Calculated properties

crystal, space group, case, functional, electron work function [eV]
Cu5Al, P-62m, "(10-10) surface, 3.8 Å film", DFT-PBEsol, 4.37
Pd1 Te4 Y5(100) surface, I4/m, 9.5 Å film, r²SCAN+SOC, 2.97
CaPtSiGe2, I4mm, "(100) surface, 4.4 Å film", DFT-PBEsol, 4.39
Ag1 La1 Mg1 Y1(110) surface, P4mm, 10.6 Å film, WC, 3.35